DFT results

Compound  Symmetry  Functional  Result
spinel MgRh2O4  -  hybrid DFT (HSE06)  calculated band gap 3.10 eV
orthorhombic CsHgAs  Cmcm, No. 63  r2SCAN+rVV10  net magnetic moment 0.00 μB/atom
orthorhombic KTi3NbO9  Pmn2_1, No. 31  DFT (r2SCAN)  volume 12.9 Å³/atom
MgIr2Ga  Fm-3m  phonons alone in r2SCAN, at 300 K  mean free path of electrons at 300 K in r2SCAN 39.2 nm
cubic BaIrTlH6  F-43m, No. 216  DFT (r2SCAN)  calculated least direct gap 2.15 eV
monoclinic Na3(SH)(SeH)2  Cm, No. 8  r2SCAN+rVV10  net magnetic moment 0.00 μB/atom
CaHg2Ge2  I4/mmm  DFT (r2SCAN)  formation energy -0.17 eV/atom
layered Li2MnO3  C2/m, No. 12  DFT (r2SCAN)  net magnetic moment 0.00 μB/atom